{"compound": "amorphous InGaZnO4 generated with a cooling rate of 270 K/ps", "system": "O atom (bonded to 2 In and 1 Zn at 1.96 to 2.13 Å), quenched structure 6, no defects", "method": "r²SCAN with semicore states", "remark": "such values missed their lab check; a learned potential made the glass", "¹⁷O C_Q [MHz]": 5.63}